First-principles data

compound & system & functional & remark & result \\
\hline
amorphous hydrogenated silicon nitride (SiN:H) with 20 atomic percent hydrogen (simulation cell Si$_{44}$N$_{62}$H$_{26}$) & reaction Si-H + H2 → Si-H + H2 of one molecule with one Si-H bond, at one 1.47 Å bond picked for a low product, with the attacked Si bonded to 1 H and 3 N, and the leaving H to 1 Si, with the molecule beside it, before it reacts & r2SCAN+rVV10 & the glass is a bond-switching model & d(Si–H) between the attacked and leaving atoms 1.47 Å; distance of the molecule's attacking hydrogen atom from the attacked silicon atom 4.05 Å; H–H separation between the attacking and transferring atoms of the molecule 0.75 Å; internuclear distance r between the leaving and transferred H atoms 3.31 Å \\
hydrogenated amorphous silicon carbonitride (SiCN:H) with 39% H (modelled as Si36N22C28H54) & reaction Si-H + HBr → Si-Br + H2 of one molecule with one Si-H bond, at one 1.5 Å bond picked as typical, with the attacked Si bonded to 1 H, 1 N and 2 C, and the leaving H to 1 Si, with the molecule beside it, before it reacts & r2SCAN+rVV10 & the glass is a bond-switching model & d(Si–H) between the attacked and leaving atoms 1.50 Å; distance between the attacked Si and the Br of the molecule 4.76 Å; interatomic distance between the reacting molecule's Br and the migrating H 1.46 Å; internuclear distance r between the leaving and transferred H atoms 2.74 Å \\
hydrogenated amorphous silicon carbonitride (SiCN:H) with 21% H (modelled as Si46N32C26H28) & reaction Si-H + HF → Si-F + H2 of one molecule with one Si-H bond, at one 1.49 Å bond picked as typical, with the attacked Si bonded to H at 1.49, N at 1.80, C at 1.88 and C at 1.96 Å, and the leaving H to 1 Si, with the molecule beside it, before it reacts & r2SCAN+rVV10 & the glass is a bond-switching model & d(Si–H) between the attacked and leaving atoms 1.47 Å; distance between the attacked Si and the F of the molecule 3.60 Å; interatomic distance between the reacting molecule's F and the migrating H 1.08 Å; internuclear distance r between the leaving and transferred H atoms 2.96 Å \\